r²SCAN run on Y3Cu4Ge4 (No. 71), (121) surface plane, terminated by Cu over Ge finished: Cu surface-atom displacement along the outward normal, referenced to the slab center = -0.30 Å
r²SCAN run on BaVO3 (Pm-3m), (111) surface, ending in half a plane of V over BaO3 finished: V surface-atom displacement along the outward normal, referenced to the slab center = -0.26 Å
HSE06 run on rutile GeO2 (P42/mnm), Si on Ge's site next to a vacancy of O (remark: shallow levels aren't counted) finished: maximum stable defect charge q = 2 e, most negative stable charge state = 0 e
r2SCAN with HSE06 band edges run on α-LaB3O6, oxygen vacancy defect, site 8f at 0.11 0.11 0.72 (remark: further charges may be stable) finished: (2+/0) defect level above the top of the valence band = 3.85 eV, (2+/0) defect level below the bottom of the conduction band = 3.54 eV
r2SCAN with HSE06 band edges run on Sr(OH)2 (No. 62), yttrium at the strontium position finished: (+/0) defect level above the top of the valence band = 5.66 eV, (+/0) defect level below the bottom of the conduction band = 0.26 eV, (0/−) defect level above the top of the valence band = 5.74 eV, (0/−) defect level below the bottom of the conduction band = 0.18 eV
r2SCAN+rVV10 with HSE06 band edges run on ordered Mg0.25Hg0.25Cd0.5S (No. 121), sulfur vacancy defect, in the growth that favours it most finished: formation energy for EF in the middle of the band gap = 1.93 eV
r2SCAN+rVV10 with HSE06 band edges run on ScAsS3 (Pnma), Ge on As's site (remark: further charges may be stable) finished: zero-phonon line for electron capture in charge state 0 = 1.32 eV, relaxation energy for electron capture in charge state 0 = 0.25 eV, average phonon energy ⟨ħω⟩ for electron trapping at a defect of charge 0 = 31 meV, lower bound to the Huang-Rhys S factor for electron capture at a centre in charge state 0 = 8.1, classical CC-diagram barrier to nonradiative electron trapping by a defect of charge 0 = 1.15 eV, emission maximum assuming radiative electron capture by a center of charge 0 = 1.07 eV
HSE06 run on Cs3NpO2Cl4 (C2/c), (001) surface, ending in half a plane of Cs over CsOCl, from the bulk band edges finished: E_vac − E_CBM = 1.18 eV